PBEsol on r2SCAN geometries run on Mo(110)/a-SiO2/Mo(110) MIM structure with 1.8 added oxygen atoms per nm², N on O's site (1.5 Å outside the electrode's outer plane; nearest its centre are N at 0.0 Å, Si at 1.7 Å and Mo at 2.1 Å) in a stack (remark: atoms' shifts narrowly missed their lab check; one small model of the interface; the stack has a lower, rebuilt form) finished: initial-state O 1s binding-energy shift caused by the defect (one atom 3.0 Å from the defect's centre) = -0.11 eV, initial-state Si 2p binding-energy shift caused by the defect (one atom 3.2 Å from the defect's centre) = -0.08 eV, initial-state Mo 3d binding-energy shift caused by the defect (one atom 3.4 Å from the defect's centre) = 0.00 eV, initial-state Si 2p binding-energy shift caused by the defect (one atom 3.6 Å from the defect's centre) = -0.10 eV, initial-state Mo 3d binding-energy shift caused by the defect (one atom 3.6 Å from the defect's centre) = 0.03 eV, initial-state O 1s binding-energy shift caused by the defect (one atom 3.7 Å from the defect's centre) = -0.14 eV
PBEsol on r2SCAN geometries run on Mo(110)/a-Al2O3/Mo(110) MIM structure with 6.2 added oxygen atoms per nm², interstitial B (1.2 Å outside the electrode's outer plane; nearest its centre are B at 0.0 Å, O at 1.4 Å and Mo at 2.2 Å) in a stack (remark: atoms' shifts narrowly missed their lab check; one small model of the interface; the stack has a lower, rebuilt form; includes a wider rearrangement of the stack; atoms move off their sites) finished: initial-state O 1s binding-energy shift caused by the defect (one atom 1.4 Å from the defect's centre) = -0.39 eV, initial-state Mo 3d binding-energy shift caused by the defect (one atom 2.2 Å from the defect's centre) = -0.67 eV, initial-state Mo 3d binding-energy shift caused by the defect (mean over 2 atoms 2.3 Å from the defect's centre) = -0.34 eV, initial-state Mo 3d binding-energy shift caused by the defect (one atom 2.6 Å from the defect's centre) = 0.13 eV, initial-state Al 2p binding-energy shift caused by the defect (one atom 2.7 Å from the defect's centre) = -0.54 eV, initial-state O 1s binding-energy shift caused by the defect (mean over 2 atoms 2.9 Å from the defect's centre) = -0.10 eV
PBEsol on HSE06 geometries run on nitrided SiO2/4H-SiC(11-20), interstitial H (charge +1; 0.1 Å into the amorphous SiO2 from the interface; nearest its centre are H at 0.0 Å, N at 1.0 Å and Si at 2.3 Å) in a stack (remark: atoms' shifts narrowly missed their lab check; one small model of the interface) finished: initial-state O 1s binding-energy shift caused by the defect (one atom 2.9 Å from the defect's centre, the lower in value of 2 sorts there) = 0.49 eV, initial-state O 1s binding-energy shift caused by the defect (one atom 2.9 Å from the defect's centre, the higher in value of 2 sorts there) = 0.68 eV, initial-state Si 2p binding-energy shift caused by the defect (one atom 3.0 Å from the defect's centre) = 0.58 eV, initial-state O 1s binding-energy shift caused by the defect (one atom 3.0 Å from the defect's centre) = 0.47 eV, initial-state Si 2p binding-energy shift caused by the defect (one atom 3.2 Å from the defect's centre) = 0.54 eV, initial-state N 1s binding-energy shift caused by the defect (one atom 3.2 Å from the defect's centre) = 0.58 eV
PBEsol on HSE06 geometries run on monoclinic HfO2(001) on amorphous SiO2, O vacancy (charge -2; 5.9 Å into the monoclinic HfO2 from the interface; nearest its centre are Hf at 1.8 Å, Hf at 1.9 Å and Hf at 2.0 Å) in a stack (remark: atoms' shifts narrowly missed their lab check; one small model of the interface) finished: initial-state O 1s binding-energy shift caused by the defect (one atom 2.9 Å from the defect's centre, the 3rd highest in value of 3 sorts there) = -0.47 eV, initial-state O 1s binding-energy shift caused by the defect (one atom 2.9 Å from the defect's centre, the 2nd highest in value of 3 sorts there) = -0.39 eV, initial-state O 1s binding-energy shift caused by the defect (mean over 2 atoms 2.9 Å from the defect's centre, the highest in value of 3 sorts there) = -0.29 eV, initial-state O 1s binding-energy shift caused by the defect (one atom 3.1 Å from the defect's centre) = -0.39 eV, initial-state O 1s binding-energy shift caused by the defect (one atom 3.4 Å from the defect's centre) = -0.42 eV, initial-state Hf 4f binding-energy shift caused by the defect (one atom 3.5 Å from the defect's centre) = -0.38 eV
PBEsol on r2SCAN geometries run on monoclinic HfO2(010) between Pt(111) electrodes, C on O's site (1.3 Å outside the electrode's outer plane; nearest its centre are C at 0.0 Å, Pt at 2.0 Å and Pt at 2.0 Å) in a stack (remark: atoms' shifts narrowly missed their lab check; one small model of the interface; atoms move off their sites) finished: initial-state O 1s binding-energy shift caused by the defect (one atom 3.1 Å from the defect's centre) = 0.04 eV, initial-state Pt 4f binding-energy shift caused by the defect (one atom 3.3 Å from the defect's centre) = -0.11 eV, initial-state Pt 4f binding-energy shift caused by the defect (one atom 3.4 Å from the defect's centre) = -0.02 eV, initial-state O 1s binding-energy shift caused by the defect (one atom 3.4 Å from the defect's centre) = 0.22 eV, initial-state O 1s binding-energy shift caused by the defect (one atom 3.5 Å from the defect's centre) = 0.10 eV, initial-state Hf 4f binding-energy shift caused by the defect (one atom 3.6 Å from the defect's centre) = 0.25 eV
PBEsol on r2SCAN geometries run on Ru(0001)/a-SiO2/Ru(0001) MIM structure with 1.1 added oxygen atoms per nm², La on Si's site (2.8 Å into the amorphous SiO2 from the electrode's outer plane; nearest its centre are La at 0.0 Å, O at 2.2 Å and O at 2.3 Å) in a stack (remark: atoms' shifts narrowly missed their lab check; one small model of the interface) finished: initial-state O 1s binding-energy shift caused by the defect (one atom 2.2 Å from the defect's centre) = -1.34 eV, initial-state O 1s binding-energy shift caused by the defect (one atom 2.3 Å from the defect's centre) = -1.40 eV, initial-state O 1s binding-energy shift caused by the defect (one atom 2.4 Å from the defect's centre) = 0.34 eV, initial-state O 1s binding-energy shift caused by the defect (one atom 2.6 Å from the defect's centre) = 1.73 eV, initial-state O 1s binding-energy shift caused by the defect (one atom 2.9 Å from the defect's centre) = 0.21 eV, initial-state Si 2p binding-energy shift caused by the defect (one atom 3.2 Å from the defect's centre) = -0.73 eV
PBEsol on HSE06 geometries run on amorphous ZrO2 on an amorphous Al2O3 substrate, O vacancy (charge +2; 3.0 Å into the amorphous Al2O3 from the interface; nearest its centre are O at 1.7 Å, Al at 2.1 Å and Al at 2.3 Å) in a stack (remark: atoms' shifts narrowly missed their lab check; one small model of the interface; includes a wider rearrangement of the stack) finished: initial-state O 1s binding-energy shift caused by the defect (one atom 2.6 Å from the defect's centre) = 0.65 eV, initial-state Al 2p binding-energy shift caused by the defect (one atom 2.7 Å from the defect's centre) = 0.10 eV, initial-state O 1s binding-energy shift caused by the defect (one atom 2.7 Å from the defect's centre) = 0.73 eV, initial-state O 1s binding-energy shift caused by the defect (one atom 2.8 Å from the defect's centre, the 3rd highest in value of 3 sorts there) = 0.15 eV, initial-state O 1s binding-energy shift caused by the defect (one atom 2.8 Å from the defect's centre, the 2nd highest in value of 3 sorts there) = 0.62 eV, initial-state O 1s binding-energy shift caused by the defect (one atom 2.8 Å from the defect's centre, the highest in value of 3 sorts there) = 0.77 eV
PBEsol on HSE06 geometries run on HfO2/SiO2 on a (110)-oriented silicon substrate, interstitial H (charge +1; 2.4 Å into the amorphous HfO2 from the SiO2/HfO2 interface nearest the channel's lower face; nearest its centre are H at 0.0 Å, O at 1.0 Å and O at 2.3 Å) in a stack (remark: atoms' shifts narrowly missed their lab check; one small model of the interface) finished: initial-state O 1s binding-energy shift caused by the defect (one atom 1.0 Å from the defect's centre) = 1.48 eV, initial-state O 1s binding-energy shift caused by the defect (one atom 2.3 Å from the defect's centre) = 0.22 eV, initial-state O 1s binding-energy shift caused by the defect (one atom 2.4 Å from the defect's centre, the lower in value of 2 sorts there) = 0.08 eV, initial-state O 1s binding-energy shift caused by the defect (one atom 2.4 Å from the defect's centre, the higher in value of 2 sorts there) = 0.16 eV, initial-state O 1s binding-energy shift caused by the defect (one atom 2.5 Å from the defect's centre) = 0.07 eV, initial-state Hf 4f binding-energy shift caused by the defect (one atom 2.6 Å from the defect's centre) = 0.31 eV